When a Ga atom (bonded to 4 O; 3.42 Å from the defect) at interstitial H (charge +1; as a hydroxyl; nearest metals In at 2.5 Å, Zn at 2.5 Å, Zn at 2.7 Å, Zn at 2.7 Å and In at 2.7 Å) in amorphous InGaZnO4 generated with a cooling rate of 270 K/ps is calculated with LAK on r²SCAN geometries (remark: such values missed their lab check; a learned potential made the glass), the ⁷¹Ga quadrupolar coupling constant C_Q is 15.2 MHz.